## AlInN2 in R-3m, +2.25% uniaxial strain along [0001]
DFT (PBEsol) results
average electronic part of the relative permittivity: 7.429

## SnGeO4 in Cmmm, +0.75% uniaxial strain along [010]
DFT (PBE) results
remark: doubtful
static relative permittivity: 15.0

## RbLuAsI in R3m
PBE0@PBE results
theoretical minimum vertical band gap: 3.521 eV

## Ga3AlP2As2 in Pmm2, [001] axis strained uniaxially by +1%
HSE06@PBE results
theoretical minimum vertical band gap: 1.824 eV